DFT results

Calculations on an O atom (neighbours Ga at 1.80 Å (which has 4 O), Ga at 1.85 Å (4 O), Ga at 2.30 Å (4 O); 2.71 Å from the defect) at an O vacancy (charge +1; the missing O was bonded to 2 Ga and 1 Zn; nearest metals Ga at 1.7 Å, Ga at 2.5 Å, Zn at 2.6 Å, Ga at 2.9 Å and Ga at 3.5 Å) in a-InGaZnO (In:Ga:Zn = 1:4:1) with LAK on r2SCAN geometries (remark: not checked against measurements; a learned potential made the glass; it may ionize in a larger cell; this form is never the stable one in HSE06) yield a contact hyperfine parameter for O-17 of -123 MHz, a smallest-magnitude principal value of the ¹⁷O hyperfine tensor of -117 MHz, a principal value of A(¹⁷O) with the second-largest magnitude of -118 MHz and a ¹⁷O hyperfine coupling A<sub>zz</sub> (largest-magnitude principal value) of -134 MHz.
Calculations on an O atom (neighbours Ga at 1.85 Å (which has 3 O), Ga at 1.92 Å (5 O), In at 2.30 Å (5 O); 2.5 Å from the defect) at an O vacancy with one H 2.3 Å away (charge 0; as H on metal; the missing O was bonded to 2 In and 1 Ga; the metals nearest to the vacant site are Ga at 1.7 Å, In at 1.8 Å, In at 2.5 Å, Ga at 2.9 Å and Zn at 3.1 Å) in a-InGaZnO (In:Ga:Zn = 2:3:1) with HSE06 on r2SCAN geometries (remark: not checked against measurements; a learned potential made the glass; this form is never the stable one in HSE06) yield a contact hyperfine parameter for O-17 of -38.2 MHz, a smallest-magnitude principal value of the ¹⁷O hyperfine tensor of -31.7 MHz, a principal value of A(¹⁷O) with the second-largest magnitude of -32.1 MHz and a ¹⁷O hyperfine coupling A<sub>zz</sub> (largest-magnitude principal value) of -50.9 MHz.
With r2SCAN, we obtain for an O atom (neighbours Ga at 1.86 Å (which has 4 O), Ga at 1.87 Å (3 O), Ga at 1.94 Å (4 O); 3.0 Å from the defect) at an O vacancy with two H 3.0 Å away (charge +1; as H2; the missing O was bonded to 1 Ga and 2 Zn; the metals nearest to the vacant site are Ga at 1.8 Å, Zn at 2.6 Å, Zn at 2.8 Å, In at 3.1 Å and Ga at 3.7 Å) in amorphous InGaZnO4 of low density (4.75 g/cm³) (remark: not checked against measurements; a learned potential made the glass; the structure isn't a minimum in HSE06; this form is never the stable one in HSE06) a contact hyperfine parameter for O-17 of -44.9 MHz, a smallest-magnitude principal value of the ¹⁷O hyperfine tensor of -33.2 MHz, a principal value of A(¹⁷O) with the second-largest magnitude of -33.5 MHz and a ¹⁷O hyperfine coupling A<sub>zz</sub> (largest-magnitude principal value) of -68.0 MHz.
With r2SCAN, we obtain for an O atom (neighbours Ga at 1.90 Å (which has 3 O), Ga at 1.93 Å (5 O), Zn at 2.12 Å (4 O), Ga at 2.14 Å (5 O); 3.04 Å from the defect) at an O vacancy holding one H (charge 0; as H on metal; the missing O was bonded to 2 Ga and 2 Zn; nearest metals Ga at 1.8 Å, Ga at 2.0 Å, Zn at 2.1 Å, Zn at 2.7 Å and Zn at 2.8 Å) in gallium zinc oxide (amorphous, 2 Ga per 1 Zn) (remark: not checked against measurements; a learned potential made the glass; this form is never the stable one in HSE06) a contact hyperfine parameter for O-17 of -85.0 MHz, a smallest-magnitude principal value of the ¹⁷O hyperfine tensor of -72.0 MHz, a principal value of A(¹⁷O) with the second-largest magnitude of -72.0 MHz and a ¹⁷O hyperfine coupling A<sub>zz</sub> (largest-magnitude principal value) of -111 MHz.
Calculations on an O atom (neighbours Ga at 1.86 Å (which has 4 O), Ga at 1.89 Å (3 O), Zn at 1.91 Å (4 O); 3.02 Å from the defect) at an O vacancy holding one H (charge 0; as H on metal; the missing O was bonded to 1 In, 1 Ga and 1 Zn; nearest metals In at 2.0 Å, Zn at 2.2 Å, Ga at 2.4 Å, Zn at 3.1 Å and Zn at 3.2 Å) in a-InGaZnO (In:Ga:Zn = 1:1:2) with LAK on r2SCAN geometries (remark: not checked against measurements; a learned potential made the glass; it may ionize in a larger cell; this form is never the stable one in HSE06) yield a contact hyperfine parameter for O-17 of -53.7 MHz, a smallest-magnitude principal value of the ¹⁷O hyperfine tensor of -46.8 MHz, a principal value of A(¹⁷O) with the second-largest magnitude of -47.0 MHz and a ¹⁷O hyperfine coupling A<sub>zz</sub> (largest-magnitude principal value) of -67.5 MHz.